compound; functional; remark; result
AuSn(10-10) on AlInN2(010) [wurtzite (10-10)]; r²SCAN+rVV10; this method failed a lab check: work of separation; work of separation 1.86 J/m²
KxNa1−xTaO3 (x = 0.5)–BaTiO3 heterointerface, coherently strained to (001)-oriented AgSbO3; a dielectric-dependent hybrid with spin–orbit coupling; this method failed a lab check: barrier for electrons; electron barrier from the first layer into the second -0.330 eV
CdGeAs2(100)/AlInAs2(001) [zincblende (100)] interface, fit 4; HSE; not checked against measurements; "valence offset (film less substrate) 0.22 eV; conduction offset (film less substrate) -0.74 eV"
SrMg(110) on SrSb2O6(10-11); r²SCAN+rVV10; -; "shortest distance across 1.93 Å; interface dipole -1.36 eV"
ZnSnSb2(110) on ZnTe(110); r²SCAN+rVV10; -; "work of separation 1.01 J/m²; shortest distance across 2.57 Å; interface dipole -0.01 eV"
Zr(0001) on K2O(111); r²SCAN+rVV10; this method failed a lab check: work of separation; work of separation 0.38 J/m²
TiRu(100) on a ferroelectric orthorhombic HfO2(100) substrate; r²SCAN+rVV10 with HSE06 band edges; this method failed a lab check: a barrier's change between two metals on one substrate; "electron barrier 1.64 eV; hole barrier 4.40 eV"
interface between a-Nb0.7Si0.3O2.35 and GaN; r²SCAN with hybrid band edges; a learned potential made the glass; hole barrier 1.481 eV